Computed values

Compound; Space group; Theory; Result
MgMn2O4; I41/a; r²SCAN+U; "mean Bader effective charge QB of Mg 1.75 e; mean Bader effective charge QB of Mn 1.82 e; mean Bader effective charge QB of O -1.35 e"
EuPdAt4O12; C2; r2SCAN; "mean Bader effective charge QB of Eu 1.88 e; mean Bader effective charge QB of Pd 0.96 e; mean Bader effective charge QB of At 2.68 e; mean Bader effective charge QB of O -1.13 e"
PuIrIn5; P4/mmm; r2SCAN; "mean Bader effective charge QB of Pu 1.08 e; mean Bader effective charge QB of Ir -1.37 e; mean Bader effective charge QB of In 0.06 e"
Tl4Sc3PaTe8; R-3m; r²SCAN+rVV10; "mean Bader effective charge QB of Tl 0.49 e; mean Bader effective charge QB of Sc 1.66 e; mean Bader effective charge QB of Pa 1.80 e; mean Bader effective charge QB of Te -1.09 e"